First-principles data

crystal; symmetry; case; functional; remark; result
V3WSi2C6; P3m1; -; LDA; -; density of states within about 0.4 eV of the Fermi energy 0.549 states/eV per atom
Mg4Cd2STe5; P3m1; -; HSE03+SOC; -; density of states within about 0.4 eV of the Fermi energy 0.066 states/eV per atom
Mg4Hg2STe5; P3m1; at a pressure of 1 GPa; HSE06; -; density of states within about 0.4 eV of the Fermi energy 0.163 states/eV per atom
Hf2Zr2NbS10; P3m1; -; LDA; -; density of states within about 0.4 eV of the Fermi energy 0.213 states/eV per atom
Ti2Ta2SSe7; P3m1; using the Hf2Ta2SSe7 cell parameters; HSE06+D3(BJ); -; density of states within about 0.4 eV of the Fermi energy 0.357 states/eV per atom
Pb3Si13; R3m; at 2 GPa; v2-sregTM; -; density of states within about 0.4 eV of the Fermi energy 0.148 states/eV per atom
ZrIrAs; P-43m; -; PBEsol; -; "density of states within about 0.4 eV of the Fermi energy 0.537 states/eV per atom; isotropic shear modulus μ (Hill approximation) 37.35 GPa; Young's modulus (Voigt–Reuss–Hill average) 103.1 GPa; ω_max(Γ) of the simulation cell 274.1 1/cm; total energy with respect to the F-43m-ordered phase 395.5 meV/atom; Poisson's ratio from the Hill-averaged bulk and shear moduli 0.380"
Ba5SrLa2In8; I4/mmm; +1% biaxial strain in the (100) plane; r2SCAN; -; "density of states within about 0.4 eV of the Fermi energy 0.637 states/eV per atom; strain-induced change in total energy 1.577 meV/atom; mean in-plane stress σ_∥ (positive = tensile) 0.703 GPa"
In5GaAs2Sb4; Pm; [010] axis strained by +1%, remaining dimensions unchanged; r2SCAN; doubtful; density of states within about 0.4 eV of the Fermi energy 0.462 states/eV per atom
NbGe7C8; P3m1; -; r2SCAN; doubtful: the average over energy may be far from the value at the Fermi level itself, and can even change the other way; density of states within about 0.4 eV of the Fermi energy 0.120 states/eV per atom
TiMo3S6Te2; P3m1; -; r²SCAN+D3(BJ); -; density of states within about 0.4 eV of the Fermi energy 0.215 states/eV per atom
HfNb3O8; R-3m; ε_biax = +1% in the (0001) plane; HSE06; -; density of states within about 0.4 eV of the Fermi energy 0.422 states/eV per atom
Au3InSb2; Cmcm; [100] axis strained by +2%, remaining dimensions unchanged; HSE06; -; density of states within about 0.4 eV of the Fermi energy 0.315 states/eV per atom
Fe8S4TeSe3; I4mm; +1.2% uniaxial strain parallel to [100]; r²SCAN+D3(BJ); -; "density of states within about 0.4 eV of the Fermi energy 0.642 states/eV per atom; strain-induced change in total energy 0.632 meV/atom; tension-positive uniaxial stress 1.122 GPa"
K4NiO4; C2/m; FM spin arrangement; optB88-vdW; -; "density of states within about 0.4 eV of the Fermi energy 0.650 states/eV per atom; spin polarisation near the Fermi level -80.87 %; maximum local spin moment 0.852 μB"
AlB7P6As2; P3m1; -; r2SCAN; -; density of states within about 0.4 eV of the Fermi energy 0.145 states/eV per atom
Mn3Se4; P63/m; no spin; r2SCAN; -; "density of states within about 0.4 eV of the Fermi energy 0.928 states/eV per atom; energy referenced to the solution from a ferromagnetic initial guess 1558 meV per Mn atom"
Pt2S2SeTe; P2_1/m; -; LDA; -; density of states within about 0.4 eV of the Fermi energy 0.234 states/eV per atom
BaVS2H; P4/mmm; -; N12; -; "density of states within about 0.4 eV of the Fermi energy 0.652 states/eV per atom; maximum local spin moment 1.556 μB"
Sc2GeSe; Pmmm; -; PBEsol; -; "density of states within about 0.4 eV of the Fermi energy 0.286 states/eV per atom; total energy with respect to the Pmmn-ordered phase -2.353 meV/atom"
Fe5Co6Ga; Cmmm; shear strain of +2.25% between the [001] and [010] directions; HSEsol; -; "density of states within about 0.4 eV of the Fermi energy 0.134 states/eV per atom; spin polarisation near the Fermi level 80.17 %; maximum local spin moment 3.239 μB"
IrCo2Ni8; C2/m; -2% uniaxial strain parallel to [010]; r2SCAN; -; "density of states within about 0.4 eV of the Fermi energy 0.999 states/eV per atom; spin polarisation near the Fermi level -64.33 %; maximum local spin moment 1.970 μB"
MgCdRh8Zn4Sn2; I4/mmm; -; r2SCAN; -; "density of states within about 0.4 eV of the Fermi energy 0.333 states/eV per atom; isotropic shear modulus μ (Hill approximation) 77.90 GPa; Young's modulus (Voigt–Reuss–Hill average) 203.8 GPa; elastic tensor component C11 254.6 GPa; elastic tensor component C12 143.8 GPa; elastic tensor component C13 137.2 GPa"
Ag2CuAu9; C2/m; -; HSE06; -; density of states within about 0.4 eV of the Fermi energy 0.220 states/eV per atom